Task: estimate the r2SCAN+rVV10//rev-vdW-DF2 result for the reaction AlH3(N(CH3)3)* → AlH2(N(CH3)3)* + H* on Al-terminated RuAl(100) precovered with 1.9 dmbd per nm² (1.61 nm² cell, dmbd: 2,3-dimethylbutadiene) (remark: the same calculation in rev-vdW-DF2 missed its lab check on clean surfaces' barriers).
Answer: activation barrier from the adsorbed reactant 1.27 eV and energy of the transition state relative to the gas-phase reactant -0.96 eV

Task: estimate the optB88-vdW//rev-vdW-DF2 result for the reaction Mo((CH3)3CN)2Cl2* → Mo((CH3)3CN)Cl2* + (CH3)3CN* on Mo(110) precovered with 3.4 C2H5 per nm² (1.75 nm² cell) (remark: the same calculation in rev-vdW-DF2 missed its lab check on clean surfaces' barriers; it may split as it lands).
Answer: activation barrier from the adsorbed reactant 0.79 eV

Task: estimate the r2SCAN+rVV10//rev-vdW-DF2 result for the elementary step H₂O* + * → OH* + H* on NiAl(100) with Al termination (remark: the same calculation in rev-vdW-DF2 missed its lab check).
Answer: activation barrier from the adsorbed reactant 0.36 eV and energy of the transition state relative to the gas-phase reactant -0.65 eV

Q: What does optB88-vdW//rev-vdW-DF2 give for the reaction Al(hfac)Cl* → Al(hfac)* + Cl* on Al/Cu-terminated η2-CuAl(001) (axes b < c < a) (hfac: hexafluoroacetylacetonate) (remark: the same calculation in rev-vdW-DF2 missed its lab check)?
A: The activation barrier from the adsorbed reactant is 0.62 eV.

Q: What does rev-vdW-DF2 give for the HCOOH* → CHOH* + O* step on ruthenium(101̄5) carrying 1.2 preadsorbed 1,3-cyclohexadiene (chd) molecules per nm² (1.69 nm² cell, chd: 1,3-cyclohexadiene) (remark: this method missed its lab check on clean surfaces' barriers)?
A: The activation barrier from the adsorbed reactant is 0.65 eV and the reverse activation barrier from the separately adsorbed products is 1.53 eV.

Q: What does rev-vdW-DF2 give for decomposition of SiH₂I₂* to SiH₂I* + I* on Ru/Si-terminated RuSi(110) in the CsCl structure type, preloaded with 14.4 Si/nm² (0.97 nm² of surface per periodic cell) (remark: this method missed its lab check on clean surfaces' barriers)?
A: The activation barrier from the adsorbed reactant is 0.63 eV and the energy of the transition state relative to the gas-phase reactant is 0.08 eV.

Q: What does r2SCAN+rVV10//rev-vdW-DF2 give for the reaction IrCl3* → IrCl2* + Cl* on Ir(111) precovered with 15.5 Zn per nm² (1.03 nm² cell) (remark: the same calculation in rev-vdW-DF2 missed its lab check on clean surfaces' barriers; it may split as it lands)?
A: The activation barrier from the adsorbed reactant is 0.10 eV.

Task: estimate the rev-vdW-DF2 result for the elementary step Ta(CH₃)₃Cl₂* → Ta(CH₃)₂Cl₂* + CH₃* over the Si termination of TaSi₂(101̄2) in the presence of preadsorbed chlorine (7.9 atoms/nm²) (1.53 nm² of surface per periodic cell) (remark: this method missed its lab check on clean surfaces' barriers; the surface itself rearranges; the layer rearranges into a lower form than its reference; counts from the reactant's rearranged layer; the top may be too high, as its layer is in a higher form than the reactant's; may include a further rebuilding of the surface; DFT didn't follow the whole path).
Answer: activation barrier from the adsorbed reactant 0.91 eV

Q: What does rev-vdW-DF2 give for breakdown of SiF₃CH₃ already adsorbed on platinum (111) into CH₃* and SiF₃* (remark: this method missed its lab check)?
A: The activation barrier from the adsorbed reactant is 1.22 eV and the energy of the transition state relative to the gas-phase reactant is 0.91 eV.

Task: estimate the r2SCAN+rVV10//rev-vdW-DF2 result for the reaction [CH3][N]1[Si]2[N]([CH3])[C]12[CH3]* → cyclo[C(CH3)(NCH3)N(CH3)Si]* on Ni(111) (remark: the same calculation in rev-vdW-DF2 missed its lab check; further bonds break past the saddle; the top lies below the separated reactants or products).
Answer: activation barrier from the adsorbed reactant 0.53 eV

Task: estimate the optB88-vdW//rev-vdW-DF2 result for RhO(cod)* → Rh(cod)* + O* over the Rh(100) slab (cod: 1,5-cyclooctadiene) (remark: the same calculation in rev-vdW-DF2 missed its lab check; the saddle has no imaginary mode on a rigid slab).
Answer: activation barrier from the adsorbed reactant 0.15 eV

Task: estimate the optB88-vdW//rev-vdW-DF2 result for the reaction Al(iPr-amd)(C2H5)2* → Al(C2H5)2* + iPr-amd* on Al/Cu-terminated θ-CuAl2(101) (iPr-amd: N,N'-diisopropylacetamidinate) (remark: the same calculation in rev-vdW-DF2 missed its lab check).
Answer: activation barrier from the adsorbed reactant 0.16 eV and energy of the transition state relative to the gas-phase reactant -1.08 eV

Task: estimate the optB88-vdW//rev-vdW-DF2 result for the reaction SiH2Cl2* → SiHCl2* + H* on Co/Si-terminated CoSi(100) precovered with 3.4 CH2CHCH2 per nm² (1.17 nm² cell) (remark: the same calculation in rev-vdW-DF2 missed its lab check on clean surfaces' barriers; the layer rearranges into a higher form than its reference, and a lower one may exist; an adsorbed state may be short-lived; it may split as it lands).
Answer: activation barrier from the adsorbed reactant 0.22 eV

Task: estimate the rev-vdW-DF2 result for the CH₃* → CH₂* + H* reaction on CH₃-precovered (8.6 CH₃/nm²) Al₃Sc(111) with Al/Sc termination (1.16 nm² of surface per periodic cell) (remark: this method missed its lab check on clean surfaces' barriers).
Answer: activation barrier from the adsorbed reactant 1.14 eV, reverse activation barrier from the separately adsorbed products 1.23 eV and energy of the transition state less that on the clean surface, both relative to the gas 0.88 eV

Task: estimate the rev-vdW-DF2 result for the reaction CHNH* → CH* + NH* on Al-terminated D023-ZrAl3(110) (remark: this method missed its lab check).
Answer: activation barrier from the adsorbed reactant 0.76 eV

Task: estimate the r2SCAN+rVV10//rev-vdW-DF2 result for SiI₃CH₃(a) → SiI₂CH₃(a) + I(a) on Ti₅Si₃(0001)-Si/Ti (remark: the same calculation in rev-vdW-DF2 missed its lab check; run without spin, with rev-vdW-DF2's change with spin added; the program warned about an electronic state; it probably has a faster way to split; DFT didn't follow the whole path).
Answer: activation barrier from the adsorbed reactant 0.21 eV and energy of the transition state relative to the gas-phase reactant -1.59 eV

Task: estimate the optB88-vdW//rev-vdW-DF2 result for the elementary step Al(C₂H₅)₃* → Al(C₂H₅)₂* + C₂H₅* over the Al termination of Al₃Ta(110) in the presence of preadsorbed bromine (5.7 atoms/nm²) (1.4 nm² of surface per periodic cell) (remark: the same calculation in rev-vdW-DF2 missed its lab check on clean surfaces' barriers; an adsorbed state may be short-lived; the barrier may be far too high, as the path may not begin at the reactant's lowest pose; the layer rearranges into a higher form than its reference, and a lower one may exist; only an estimate, as no saddle converged).
Answer: activation barrier from the adsorbed reactant 0.39 eV

Q: What does rev-vdW-DF2 give for SiH₂Cl₂* → SiH₂Cl* + Cl* on Si-terminated C54-TiSi₂(111) with preadsorbed C₆H₆ at 1.7 nm⁻² (1.82 nm² of surface per periodic cell) (remark: this method missed its lab check on clean surfaces' barriers; it may split as it lands; the saddle has no imaginary mode on a rigid slab)?
A: The activation barrier from the adsorbed reactant is 0.21 eV.

Q: What does RPBE//rev-vdW-DF2 give for the reaction SiH3N(CH3)2* → N(CH3)2* + SiH3* on Si-terminated CoSi2(111) precovered with 5.4 Co per nm² (1.12 nm² cell) (remark: an adsorbed state may be short-lived; it may split as it lands)?
A: The activation barrier from the adsorbed reactant is 1.27 eV.

Task: estimate the RPBE//rev-vdW-DF2 result for the reaction SiHF* → SiH* + F* on Si-terminated ZrSi2(021) (axes c < a < b) (remark: the barrier may be too low, as DFT didn't follow the whole path).
Answer: activation barrier from the adsorbed reactant 0.64 eV

Task: estimate the r2SCAN+rVV10//rev-vdW-DF2 result for the reaction SiCl4* → SiCl3* + Cl* on Si-terminated Mo3Si(110) precovered with 7.4 Cl per nm² (1.35 nm² cell) (remark: the same calculation in rev-vdW-DF2 missed its lab check on clean surfaces' barriers; the layer rearranges into a higher form than its reference, and a lower one may exist).
Answer: activation barrier from the adsorbed reactant 1.91 eV and energy of the transition state relative to the gas-phase reactant 1.54 eV

Q: What does optB88-vdW//rev-vdW-DF2 give for dissociation of adsorbed Si₂Cl₆ into 2 SiCl₃* on Si-terminated tetragonal MoSi₂(112) precovered with 4.8 Br atoms nm⁻² (1.24 nm² of surface per periodic cell) (remark: the same calculation in rev-vdW-DF2 missed its lab check on clean surfaces' barriers; the surface itself rearranges; the layer rearranges into a higher form than its reference, and a lower one may exist; the barrier may be too low, as DFT didn't follow the whole path; DFT didn't follow the whole path)?
A: The activation barrier from the adsorbed reactant is 2.23 eV and the energy of the transition state relative to the gas-phase reactant is 1.68 eV.

Q: What does optB88-vdW//rev-vdW-DF2 give for the reaction Al(Me-amd)(CH3)2* → Al(Me-amd)(CH3)* + CH3* on Al-terminated Ni2Al3(10-11) (Me-amd: N,N'-dimethylacetamidinate) (remark: the same calculation in rev-vdW-DF2 missed its lab check)?
A: The activation barrier from the adsorbed reactant is 0.53 eV and the energy of the transition state relative to the gas-phase reactant is -1.89 eV.

Task: estimate the RPBE//rev-vdW-DF2 result for the elementary step CH₂NH₂* + * → CHNH₂* + H* on Mo₅Si₃(110) with Si termination.
Answer: activation barrier from the adsorbed reactant 0.98 eV